a free-standing (111) film of 5 cation layers cut from polar orthorhombic (Pca21) ZrO2, polar axis c, with 1 × (O replaced by 2 Cl) on each face per 46 Å² cell by LDA on r²SCAN+rVV10 geometries (remark: not checked against measurements; includes the effect of the field from its faces' net charge; it may have no barrier to the lower form; only metastable) → surface excess energy per unit area, averaged over the top and bottom surfaces and referenced to the crystal and free HCl and H$_2$O at 0 K 0.835 J/m², ΔE vs. bulk m-phase (P21/c) and free HCl and H$_2$O at 0 K 278.6 meV per cation, substitution energy per O replaced with 2 Cl, relative to the clean slab, with HCl as reactant and H$_2$O as by-product (negative if exothermic) -1.996 eV
unsupported (011) nanosheet comprising 8 cationic layers of orthorhombic Pca21-Hf$_{0.5}$Zr$_{0.5}$O$_2$, polar axis c, Hf and Zr in alternate planes, with 3 HF taken up on each face per 37 Å² cell by LDA on r²SCAN+rVV10 geometries (remark: not checked against measurements; includes the effect of the field from its faces' net charge) → slab energy in excess of the bulk crystal and free HF at 0 K, divided by the total area of both surfaces -0.929 J/m², total energy referenced to the bulk monoclinic (P21/c) crystal and isolated HF molecules at T = 0 K -228.5 meV per cation
unsupported (111) nanosheet comprising 5 cationic layers of orthorhombic Pca21-HfO$_2$, polar axis c, with 4 HF taken up on each face per 45 Å² cell by one-shot HSE06 on r²SCAN+rVV10 orbitals and geometries (remark: not checked against measurements; includes the effect of the field from its faces' net charge) → slab energy in excess of the bulk crystal and free HF at 0 K, divided by the total area of both surfaces -0.744 J/m², total energy referenced to the bulk monoclinic (P21/c) crystal and isolated HF molecules at T = 0 K -136.8 meV per cation, binding energy per adsorbed HF relative to the pristine film (negative for favorable binding) -1.473 eV